Computed values

## Bi1 S3 Sc1 (space group P2_1/m, monoclinic), Sn_Bi defect, in the growth that favours it most
r2SCAN+rVV10 with HSE06 band edges results
formation energy with Fermi level at valence band top (charge +1): -0.28 eV
formation energy with Fermi level at valence band top (charge 0): 0.54 eV
formation energy with Fermi level at valence band top (charge -1): 1.41 eV

## C10H4O4Pb (100) surface (space group P-1, triclinic), top layer PbO (out of PbCO3), then a half layer of H, C, O, CO2 (out of PbCO3) and 2 C
r2SCAN+rVV10 results
outer atoms move out from slab middle (Pb): -0.10 Å
outer atoms move out from slab middle (O): -0.05 Å